{"formula": "alpha-Cd3TeO6", "case": "(001) plane strained biaxially by +2%, remaining dimensions unchanged", "xc": "PET-MAD-S 1.6 (machine-learned potential)", "E(ε) − E(0) [meV atom⁻¹]": 10.53, "mean in-plane stress σ∥ (positive = tensile) [GPa]": 6.316}
{"formula": "CsCl-type LiHg", "sg": "Pm-3m", "case": "+1.5% uniaxial strain along [110], other dimensions held", "xc": "GGA-PBE", "electronic density of states near the Fermi level (within about 0.2 eV) [states/eV per atom]": 0.300, "mean carrier speed at the Fermi energy [10⁵ m/s]": 11.93, "E(ε) − E(0) [meV atom⁻¹]": 1.106, "applied uniaxial stress (σ > 0 for tension) [GPa]": 1.373}
{"formula": "Sr4Ga2PN", "sg": "Amm2", "xc": "GGA-PBE", "formation energy per atom [eV per atom]": -0.5}
{"formula": "SnGe (tin germanide)", "sg": "I-4m2", "case": "+1.2% strain applied along the [110] axis", "xc": "GGA-PBEsol", "remark": "doubtful", "E(ε) − E(0) [meV atom⁻¹]": 1.117}